Simulation summary

## BaTh3As4 [R-3m], (01-15) facet
r²SCAN+rVV10 results
surface energy: 1.1 J/m^2

## WMn2Ni9 [P4/mmm], (001) facet
r2SCAN results
surface energy: 2.4 J/m^2

## NbVCr [Imma], (112) facet
r2SCAN results
surface energy: 2.9 J/m^2

## ordered HgSe0.8S0.2 [P3m1], (11-21) facet
r²SCAN+rVV10 results
surface energy: 0.3 J/m^2